DFT results

alpha-cristobalite SiO2 (101) surface carrying 4.9 × 10¹⁴ single silanols/cm², band of the O-H stretch of hydrogen-bonded OH bonded to Si (one mode per cell) at the reacting site after the step O-HfCl2(OH)* + H2O → O-HfCl(OH)2* + HCl (earlier: HfCl4 binds at O-H and loses Cl as HCl, then H2O replaces the grafted group's Cl with OH, releasing HCl), cell area 1.6 nm² by PBEsol (remark: such values missed their lab check in r2SCAN+rVV10; the product may have lower forms) -> harmonic frequency ω 3094 cm⁻¹